Calculations on Cd5 S2 Te8 Zn5 (#8) with DFT (PBEsol) yield a formation energy of -0.40 eV/atom.
With rev-vdW-DF2, we obtain for Co3 F8 Li2 (#166) (2 GPa) a V/N of 11.0 Å³ per atom.